First-principles data

| crystal | symmetry | system | functional | remark | result |
|---|---|---|---|---|---|
| a-InGaZnO (In:Ga:Zn = 4:2:3) | - | O atom (bonded to 2 In and 2 Zn; 2.75 Å from the defect) at an O vacancy (charge +2; the missing O was bonded to 1 In, 1 Ga and 1 Zn; nearest metals In at 2.3 Å, Zn at 2.7 Å, Zn at 2.7 Å, Ga at 3.2 Å and Ga at 3.4 Å) | HSE06 on r2SCAN geometries | such values missed their lab check; a learned potential made the glass; includes a lasting rearrangement of the glass; the sign means little, as η is near 1 | nuclear quadrupole coupling constant C_Q of ¹⁷O -1.29 MHz |
| a-InGaZnO (In:Ga:Zn = 1:2:1) | - | In atom (bonded to 6 O at 2.09 to 2.27 Å), quenched structure 8, no defects | DFT-r2SCAN | such values missed their lab check, which had only other elements; a learned potential made the glass | ¹¹⁵In C_Q 142 MHz; electric field gradient asymmetry parameter 0.74 |
| 4H-silicon carbide | - | oxygen–beryllium complex (Oᵢ–Be_Si), global-minimum configuration found for each charge state | DD-r2SCAN | not checked against measurements | ΔV_rel (q = -1, EF = EV) 8.4 Å³; relaxation volume of the defect with charge -1, electron chemical potential at the CBM 7.9 Å³; biaxial strain coefficient of the formation energy ((001) plane, tensile strain positive) in charge state -1, Fermi energy at the valence-band maximum -184 meV/%; strain derivative of the defect formation energy for uniaxial stress along [100] (tensile strain positive), charge state -1, EF at the VBM, minimum over defect orientations -110 meV/%; upper limit over orientations of the formation energy vs. tensile strain slope, uniaxial stress along [100], charge -1, Fermi energy at the valence band edge -1 meV/% |
| the aqueous cleavage of the Si-O bond of SiF3-OSi(OH)3 (a cluster model of SiO2) by HF2⁻ | - | 2 further explicit waters, etchant at 1 mol/L, associative path | ωB97M-V/C-PCM//B3LYP-D4 | this method missed its lab check | relative free energy of the product complex (PC) at 25 °C, with the sum of the isolated reactants set to zero -47.3 kJ/mol |
| Mo-site-doped 2H-MoTe₂ (P63/mmc) with an atomic ratio V/(Mo + V) of 3.12% (4.1×10²⁰ cm⁻³) | - | layered bulk, neutral dopants in a periodic supercell, undoped r2SCAN+rVV10 lattice parameters, without SOC | TASK on r2SCAN+rVV10 geometries | not checked against measurements | hole Fermi energy Ev − EF of the undoped host at equal hole density in the rigid-band approximation 0.113 eV; N(EF) of the undoped host with rigid bands at the same hole concentration 6.8e+21 per eV per cm³ |
| indium at the Σ13 (510)[001] symmetric tilt boundary of face-centered cubic Cu | - | Γ = 1/0.98 atoms/nm² | DFT-r2SCAN | only its sign was checked against measurements | Rice-Wang change in work of separation per solute atom, solute left in its as-cleaved position (negative if embrittling) -0.04 eV; segregation-induced change in ideal work of fracture per unit area, solute staying at its as-cleaved site -0.01 J m⁻² |
| clean RuAl(110) surface | - | ordered monolayer of the phosphonic acid C8H19O3P (R-PO(OH)2 → RPO3* + H2, R = octyl), Γ = 3.99 molecules nm⁻², 1/cell | BEEF-vdW on rev-vdW-DF2 geometries | not checked against measurements; r2SCAN+rVV10's magnetism here may be an artefact | energy change per molecule on reaction of the gas with the uncoated surface (negative if energy is released) -1.90 eV; Φ_bare 4.91 eV |
| BaTiO₃ (perovskite, 8 f.u. cell, 1 Sc in place of Ti, 1 F in place of O) | - | Cm symmetry, lowest in energy of the configurations tested, zero-stress cell, axes apc ≤ bpc ≤ cpc, single domain at constant strain and 0 K | r2SCAN+rVV10 with PBEsol's Born charges and ε∞ | this method missed its lab check; seems to include a switch that may be irreversible; the cell is polar, so this may be a frozen ferroelectric's response | secant permittivity along b between ±1 MV/cm 217; electric-field-induced polarisation at 1 MV/cm along the stiffer of +b and −b 3.79 μC cm⁻²; charged energy density for a b-axis field of 1 MV/cm with the dielectrically stiffer polarity 1.80 J/cm³; electric-field-induced polarisation under 1 MV/cm in the more polarisable sense of the b axis 34.38 μC cm⁻²; stored energy density ∫E dP from 0 to 1 MV/cm along b, on the softer side of the P–E curve 5.00 J/cm³ |
| Si₀.₅Ge₀.₅(100) in which the dimer Si carries OH and the dimer Ge carries H, alternating sides along the row | - | band of the symmetric Si-C stretch of CH3 bonded to Si (mixed with the symmetric Si-O stretch of O bonded to two Si; the lower in wavenumber of 2 such; one mode per cell) at the reacting site after the step O-H* + SiMe3(NMe2) → O-SiMe3* + HNMe2, cell area 1.2 nm² | DFT-PBEsol | not checked against measurements; one random arrangement of the alloy; the product may have lower forms | infrared intensity per cell for polarization perpendicular to the surface 0.3 km/mol |
| zinc-blende gallium arsenide | - | substitutional hafnium impurity at the gallium site (Hf_Ga), global-minimum configuration found for each charge state | DFT-HSE06 | - | ΔV_rel (q = +1, EF = EV) 13.5 Å³; relaxation volume of the defect with charge +1, electron chemical potential at the CBM 32.3 Å³; biaxial strain coefficient of the formation energy ((001) plane, tensile strain positive) in charge state +1, Fermi energy at the valence-band maximum -70 meV/%; ∂E_form/∂ε for [110] uniaxial loading with free lateral relaxation, tensile strain positive, charge +1, Fermi energy at the VBM -34 meV/% |
| clean Si(001)-2×1, strained by +1.5% in its plane | - | neutral P atom on Si's site, 2.44 nm² supercell | r2SCAN+rVV10 | its k-points omit Γ, so the gap may be too wide; the reference's carrier lies at the surface, so it depends on that one's depth | highest occupied level of the slab (with P in the fourth atomic layer (between the dimer rows), relative to vacuum) -5.01 eV; lowest unoccupied level of the slab (with P in the fourth atomic layer (between the dimer rows), relative to vacuum) -4.90 eV; highest occupied level of the slab (with P in the fourth atomic layer (under a dimer row), relative to vacuum) -5.03 eV; lowest unoccupied level of the slab (with P in the fourth atomic layer (under a dimer row), relative to vacuum) -4.85 eV |
| osmium | P6₃/mmc | Sn impurity | PBEsol on r2SCAN geometries | the same calculation in r2SCAN missed its lab check on differences between solutes | equilibrium activation enthalpy of vacancy-assisted diffusion, with its most stable site as the zero of energy 6.06 eV |
| V_O in a-In-Sn-O (In:Sn = 9:1) | - | mean across sites, EF at CBM, reservoir ½O₂ | HISS | a learned potential made the glass; not checked against measurements; some of its traps are shallow in r2SCAN, and may ionise in a larger cell; at some sites another trap is over 1 eV lower | defect formation energy, q = 0 4.11 eV |
| a-InGaZnO₄ (cooling rate 3 K/ps) | - | O atom (bonded to 1 In, 1 Ga and 2 Zn; 2.90 Å from the defect) at an O vacancy holding one H (charge +1; as H on metal; the missing O was bonded to 1 In, 1 Ga and 1 Zn; nearest metals Ga at 1.9 Å, Zn at 1.9 Å, In at 2.2 Å, Ga at 3.5 Å and Ga at 3.5 Å) | DFT-r2SCAN | not checked against measurements; a learned potential made the glass; without the cell's charged background, about 0.2 eV higher per unit of positive charge; with the core hole its sign may differ | O 1s BE shift (initial state only) vs. mean O BE of the defect-free film 0.69 eV; initial-state O 1s core-level binding energy shift relative to the same atom in the defect-free structure 0.22 eV |
| an adlayer of chd on Ir(100) | - | 1.86 nm² cell, chd: 1,3-cyclohexadiene | rev-vdW-DF2 | a forced packing, past saturation | work function at an adsorbate density of 3.2 nm⁻² 4.09 eV; average Bader charge per adsorbate at a coverage of 3.2 nm⁻² -0.26 e; work function at an adsorbate density of 4.3 nm⁻² 4.03 eV; average Bader charge per adsorbate at a coverage of 4.3 nm⁻² -0.24 e |
| the reaction SiH2I2* → SiHI2* + H* on Si-terminated C54-TiSi2(111) precovered with 5.9 I per nm² | - | 1.36 nm² cell | harmonic transition-state theory on rev-vdW-DF2 | this method missed its lab check on clean surfaces' barriers; the surface itself rearranges; the layer rearranges into a higher form than its reference, and a lower one may exist; the layer has a lower arrangement that the search missed; only an estimate, as no saddle converged | log₁₀(k_−1/s⁻¹), reverse step, per site with θ = 1 for each reacting adsorbate, T = 300 °C 1.5 |